Calculated properties

compound & theory & shortest tungsten-tungsten distance [angstrom] \\
\hline
Σ33 (441)[1-10] symmetric tilt grain boundary in bcc W & r2SCAN meta-GGA & 2.47 \\